Formula	Symmetry	Functional	Bulk modulus [GPa]
monoclinic In$_{6}$Se$_{5}$S	Cm	SevenNet-0+D3(BJ) (machine-learned potential)	29
SrPbHfTiO6	Pmm2	SevenNet-l3i5 (machine-learned potential)	122
monoclinic CaMgMn$_{3}$O$_{8}$	Cm	MACE-MPA-0 (machine-learned potential)	119
tetragonal Li$_{3}$Cl$_{2}$Br	I4/mmm	DFT-LDA	36
Zn6AlGa3O12	Pm	SevenNet-l3i5 (machine-learned potential)	159
orthorhombic In$_{4}$AlB$_{3}$Sb$_{4}$As$_{4}$	Imm2	PET-OMat-S (machine-learned potential)	56
rhombohedral Au$_{5}$CuSn$_{6}$	R$\bar{3}$	PET-OMAD-S (machine-learned potential)	85
InGa3N4	P-43m	SevenNet-l3i5 (machine-learned potential)	159
rhombohedral Ag$_{4}$AlGa$_{3}$O$_{8}$	R$\bar{3}$m	SevenNet-l3i5 (machine-learned potential)	142
trigonal EuIn$_{2}$Bi$_{2}$	P$\bar{3}$m1	PET-OMat-S (machine-learned potential)	29
rhombohedral WCo$_{2}$Ni$_{2}$Si$_{7}$	R3m	PET-OMat-S (machine-learned potential)	158
orthorhombic InGa$_{3}$P$_{2}$Sb$_{2}$	Fmm2	DFT (PBEsol)	61
tetragonal MoWPt$_{3}$Au$_{3}$	I4mm	EAM (force field)	180
tetragonal LaY$_{2}$BiSe$_{4}$	P4/mmm	DFT (PBE)	66
trigonal Si$_{3}$Ge$_{2}$Sn	P3m1	DFT (PBEsol)	72
monoclinic SnPtSSe$_{3}$	Pm	PBE+D3(BJ)	48